Formula, Space group, Method, Remark, Alloy formation enthalpy from the C2/m parent compounds Ge2SnTe4 and Ge2SnS4 [meV/atom]
Ge2SnTe2S2, Cm, LDA, doubtful: it includes the strain energy of another functional's geometry, 18.55